{"compound": "Al2GaYN4", "space_group": "Pmm2", "system": "+2.4% uniaxial strain along [010]", "method": "HSE", "remark": "without LO-TO splitting", "maximum zone-center phonon frequency (no LO-TO splitting) [cm⁻¹]": 734}